- PbFe<sub>4</sub>Si<sub>3</sub> (No. 146): rSCAN net spin moment 0.75 μB/atom
- Sn<sub>3</sub>NiBa<sub>5</sub>O<sub>12</sub> (No. 157): PBE+U theoretical E<sub>CBM</sub> − E<sub>VBM</sub> over the mesh k-points only (may exceed the true E<sub>g</sub>, taken as 0 if below 0.1 eV) 1.95 eV